Simulation summary

CH3C(CH)CH2 on N-terminated ε-TaN(10-11)
functional: rev-vdW-DF2
remark: this method missed its lab check
formation energy w.r.t. CH4(g) + H2(g): 1.97 eV

the gas-phase reaction BMe2(O2CH) → BHMe2 + CO2
functional: CCSD(T)//PBE0-D3(BJ)
remark: not checked against measurements
enthalpy of reaction at 298 K: 79.3 kJ/mol

hafnium metal in P63/mmc, no. 194, (0001) ESF
functional: RPBE on r2SCAN geometries
remark: not checked against measurements
planar fault energy: 417 mJ/m²

the reaction (CH3)3CNH* → (CH3)3CN* + H* on Al-terminated Al3Ta(110)
functional: harmonic transition-state theory on RPBE//rev-vdW-DF2
log10(k_f/s⁻¹) at 200 °C: 1.5
log10(k_f/s⁻¹) at 300 °C: 3.6
log10(k_f/s⁻¹) at 400 °C: 5.0
300 °C reverse rate constant per site at unit coverages, log10(k/s⁻¹): 8.2